Computed values

1. Sc at the (10-11)[1-210] symmetric tilt grain boundary in hcp Ru, substituting on the most open Ru site, one solute atom per 0.66 nm²: r2SCAN (remark: this method missed its lab check) energy change on moving the solute from a substitutional site in bulk Ru to the segregation site -0.47 eV